DFT results

Q: What does HSE06 on r²SCAN geometries give for an O atom (bonded to 1 Ga and 3 Zn; 3.27 Å from the defect) at an O vacancy (charge 0; the missing O was bonded to 1 Ga and 2 Zn; nearest metals Zn at 1.3 Å, Ga at 1.6 Å, Ga at 2.8 Å, Zn at 2.9 Å and Zn at 3.4 Å) in a-InGaZnO (In:Ga:Zn = 1:3:6) (remark: such values missed their lab check; a learned potential made the glass)?
A: The ¹⁷O quadrupole coupling constant (C_Q) is 4.85 MHz.

Task: estimate the HSE06 on r²SCAN geometries result for an O atom (bonded to 2 In, 1 Ga and 1 Zn at 1.92 to 2.33 Å) in a-InGaZnO (In:Ga:Zn = 2:1:3) (defect-free, quenched sample 7) (remark: such values missed their lab check; a learned potential made the glass).
Answer: ¹⁷O quadrupole coupling constant (C_Q) 3.36 MHz